Calculated properties

tetragonal P42/nmc Hf0.5Zr0.5O2 with Ce substituting 6.25% of the cations, Hf15Zr15Ce2O64 SQS supercell, one configuration, matched to the polar phase's (111) plane at +1% biaxial strain, own lowest-energy orientation by HSE06 on r2SCAN+rVV10 geometries (remark: the same calculation in r2SCAN+rVV10 missed its lab check) -> relative energy with respect to the ferroelectric Pca2_1 film 41.7 meV per formula unit